DFT (PBEsol) gives the band of the bend of OH bonded to Si (the highest in wavenumber of 3 such; 2 modes per cell) at the reacting site after the step Ge-O-H* + HfCl4 → Ge-O-HfCl3* + HCl (earlier: GeCl4 binds at O-H and loses Cl as HCl, then H2O replaces the grafted group's Cl with OH, releasing HCl (three times)) on low-cristobalite SiO₂(101) (single-silanol coverage: 4.9 nm⁻²) (simulation cell of 1.6 nm²) (remark: such values missed their lab check in r2SCAN+rVV10; the product may have lower forms) a mean harmonic wavenumber weighted by IR intensity of 1056 1/cm.